{"compound": "CsMnHfAsS₂", "space_group": "Cmcm", "method": "r²SCAN+rVV10", "largest atomic moment [μB]": 3.68, "magnetisation [T]": 0.00, "lead of parallel spins over the best other order [meV per magnetic atom]": -184}
{"compound": "CuGeSiO₅", "space_group": "Imm2", "method": "r²SCAN+rVV10", "largest atomic moment [μB]": 0.69, "magnetisation [T]": 0.00, "lead of parallel spins over the best other order [meV per magnetic atom]": -4}
{"compound": "OsO₂F", "space_group": "C2", "method": "r²SCAN+rVV10", "largest atomic moment [μB]": 0.71, "magnetisation [T]": 0.00, "lead of parallel spins over the best other order [meV per magnetic atom]": -80}
{"compound": "LiVO₂", "space_group": "C2/m", "method": "r²SCAN+U", "largest atomic moment [μB]": 1.48, "magnetisation [T]": 0.00}
{"compound": "Li₃Cr₂SiF₁₂", "space_group": "Fddd", "method": "r²SCAN+U", "remark": "the magnetic order is undecided", "largest atomic moment [μB]": 3.19, "magnetisation [T]": 0.40}
{"compound": "LuPaRh₂", "space_group": "Fm3̄m", "method": "r²SCAN", "largest atomic moment [μB]": 0.12, "magnetisation [T]": 0.03, "size of the spin polarisation at Fermi level [%]": 12}
{"compound": "NiInF6", "space_group": "P2/c", "method": "r²SCAN+U", "remark": "the magnetic order is undecided", "largest atomic moment [μB]": 0.90, "magnetisation [T]": 0.00, "lead of parallel spins over the best other order [meV per magnetic atom]": 0.0}
{"compound": "Na2OsF6", "space_group": "P-31m", "method": "r²SCAN+rVV10", "largest atomic moment [μB]": 1.01, "magnetisation [T]": 0.20, "lead of parallel spins over the best other order [meV per magnetic atom]": 0.0}
{"compound": "Li₂Mn₄CdP₄", "space_group": "P222", "method": "r²SCAN", "largest atomic moment [μB]": 3.92, "magnetisation [T]": 0.00}
{"compound": "YFeCo₄", "space_group": "P6̄m2", "method": "r²SCAN", "largest atomic moment [μB]": 2.87, "magnetisation [T]": 1.25, "size of the spin polarisation at Fermi level [%]": 53, "lead of parallel spins over the best other order [meV per magnetic atom]": 104}
{"compound": "Re2TcO8Cl2", "space_group": "P-1", "method": "r²SCAN+rVV10", "largest atomic moment [μB]": 1.57, "magnetisation [T]": 0.00, "lead of parallel spins over the best other order [meV per magnetic atom]": -17.7}
{"compound": "NpZrF8", "space_group": "I4122", "method": "r²SCAN", "largest atomic moment [μB]": 2.58, "magnetisation [T]": 0.28, "lead of parallel spins over the best other order [meV per magnetic atom]": 6}
{"compound": "LiCuO2", "space_group": "P63mc", "method": "r²SCAN", "largest atomic moment [μB]": 1.00, "magnetisation [T]": 0.00, "lead of parallel spins over the best other order [meV per magnetic atom]": -7.6}
{"compound": "K₂Fe₅O₁₀", "space_group": "R3", "method": "r²SCAN+U", "largest atomic moment [μB]": 3.77, "magnetisation [T]": 0.00, "size of the spin polarisation at Fermi level [%]": 0.0, "lead of parallel spins over the best other order [meV per magnetic atom]": -103}
{"compound": "CsCr₂NS₂", "space_group": "Pmm2", "method": "GGA-PBE", "largest atomic moment [μB]": 1.95, "magnetisation [T]": 0.00, "lead of parallel spins over the best other order [meV per magnetic atom]": -124}
{"compound": "Eu₂CoO₄", "space_group": "I4/mmm", "method": "r²SCAN+rVV10", "largest atomic moment [μB]": 6.29, "magnetisation [T]": 1.81, "size of the spin polarisation at Fermi level [%]": 98, "lead of parallel spins over the best other order [meV per magnetic atom]": 5}
{"compound": "Rb2LiFeCl6", "space_group": "P4/mbm", "method": "r²SCAN+U+rVV10", "largest atomic moment [μB]": 3.97, "magnetisation [T]": 0.00, "lead of parallel spins over the best other order [meV per magnetic atom]": -118.9}
{"compound": "FeCrO₄", "space_group": "I4₁md", "method": "r²SCAN+U", "largest atomic moment [μB]": 3.63, "magnetisation [T]": 1.21, "size of the spin polarisation at Fermi level [%]": 100, "lead of parallel spins over the best other order [meV per magnetic atom]": 35.8}
{"compound": "TlCr3S5", "space_group": "C2/m", "method": "r²SCAN", "largest atomic moment [μB]": 2.76, "magnetisation [T]": 0.00, "lead of parallel spins over the best other order [meV per magnetic atom]": -15}
{"compound": "Cs₄EuSi₂Te₆", "space_group": "C2", "method": "GGA-PBE", "largest atomic moment [μB]": 6.89, "magnetisation [T]": 0.14, "lead of parallel spins over the best other order [meV per magnetic atom]": 0.0}
{"compound": "Sc2FeGa", "space_group": "Fm-3m", "method": "r²SCAN", "largest atomic moment [μB]": 2.69, "magnetisation [T]": 0.00, "size of the spin polarisation at Fermi level [%]": 0.0}
{"compound": "KMnF₄", "space_group": "C2/m", "method": "r²SCAN+U+rVV10", "remark": "the magnetic order is undecided", "largest atomic moment [μB]": 3.23, "magnetisation [T]": 0.53, "lead of parallel spins over the best other order [meV per magnetic atom]": 0.0, "measured": "KMnF4 (phase not stated): ordered moment = 2.83 μB (for Mn, 1.5 K, neutron powder diffraction)"}
{"compound": "CaMn3Al4O12", "space_group": "Im-3", "method": "r²SCAN+U", "largest atomic moment [μB]": 3.29, "magnetisation [T]": 0.70, "size of the spin polarisation at Fermi level [%]": 100, "lead of parallel spins over the best other order [meV per magnetic atom]": 23}
{"compound": "RbFePdF₆", "space_group": "P4₂/mmc", "method": "r²SCAN+U", "largest atomic moment [μB]": 4.01, "magnetisation [T]": 0.00, "lead of parallel spins over the best other order [meV per magnetic atom]": -90}
{"compound": "Mn₂WF₇", "space_group": "P1̄", "method": "r²SCAN+U", "largest atomic moment [μB]": 4.08, "magnetisation [T]": 0.00, "lead of parallel spins over the best other order [meV per magnetic atom]": -14}
{"compound": "CuMnWS4", "space_group": "P-42c", "method": "r²SCAN", "largest atomic moment [μB]": 3.78, "magnetisation [T]": 0.00, "lead of parallel spins over the best other order [meV per magnetic atom]": -10}
{"compound": "CoFe₂O₄", "space_group": "R3m", "method": "r²SCAN+U", "largest atomic moment [μB]": 3.95, "magnetisation [T]": 0.78, "lead of parallel spins over the best other order [meV per magnetic atom]": -151, "measured": "CoFe2O4 (Fd-3m): saturation magnetisation = 0.503 T (298 K)"}
{"compound": "VSBr3", "space_group": "P2/c", "method": "r²SCAN+U+rVV10", "largest atomic moment [μB]": 1.20, "magnetisation [T]": 0.00, "lead of parallel spins over the best other order [meV per magnetic atom]": -48}
{"compound": "KNi₄Se₂", "space_group": "Cmmm", "method": "r²SCAN+rVV10", "remark": "the magnetic order is undecided", "largest atomic moment [μB]": 0.83, "magnetisation [T]": 0.27, "size of the spin polarisation at Fermi level [%]": 21, "lead of parallel spins over the best other order [meV per magnetic atom]": 0.0}
{"compound": "Cs₂MnTe₂", "space_group": "Ibam", "method": "GGA-PBE", "largest atomic moment [μB]": 4.11, "magnetisation [T]": 0.00, "lead of parallel spins over the best other order [meV per magnetic atom]": -145}
{"compound": "UNpTiO6", "space_group": "Pc", "method": "r²SCAN", "remark": "the magnetic order is undecided", "largest atomic moment [μB]": 2.71, "magnetisation [T]": 0.52, "lead of parallel spins over the best other order [meV per magnetic atom]": 1}
{"compound": "Ta₁₂Re₄PdSe₂", "space_group": "I4/mmm", "method": "r²SCAN", "remark": "the magnetic order is undecided", "largest atomic moment [μB]": 0.08, "magnetisation [T]": 0.01, "size of the spin polarisation at Fermi level [%]": 7, "lead of parallel spins over the best other order [meV per magnetic atom]": 1}